Calculated properties

According to r2SCAN+rVV10, monoclinic Cs2GaBSe4 [C2] has a formation energy of -0.9 eV atom⁻¹. According to r²SCAN, Cr4Mn2Zn3C3 [C2/c] has an average net Bader charge per Cr atom of 0.99 e, an average net Bader charge per Mn atom of 0.81 e, an average net Bader charge per Zn atom of -0.32 e and an average net Bader charge per C atom of -1.54 e. At the r²SCAN level, Li4Au2CdAl [P-4m2] shows a visible transmittance T_vis at a film thickness of 10 nm of 49 %, a hyperbolic window width of 0.00 eV and a mean ε2 over 800–2500 nm (interband only, no Drude term) of 40. At the r²SCAN level, monoclinic Ba2Au6InGa [C2/m] shows a NN Au–Ga separation of 2.56 Å, a NN Au–In separation of 2.72 Å and a NN Ba–Au separation of 3.49 Å.